Task: estimate the MEAM (force field) result for Pd5Ni in R32.
Answer: lowest q = 0 optical phonon frequency ν_opt (minus sign if imaginary) 90.24 cm⁻¹

Task: estimate the DFT-PBEsol result for HfPtPd2 in I4/mmm.
Answer: lowest q = 0 optical phonon frequency ν_opt (minus sign if imaginary) 118.6 cm⁻¹

Task: estimate the DFT-PBEsol result for Co2Pd3Ni2 in R3m.
Answer: lowest q = 0 optical phonon frequency ν_opt (minus sign if imaginary) 54.39 cm⁻¹

Q: What does PET-MAD-S 1.6 (machine-learned potential) give for K2N2F in C2/m?
A: The lowest q = 0 optical phonon frequency ν_opt (minus sign if imaginary) is 115.2 cm⁻¹.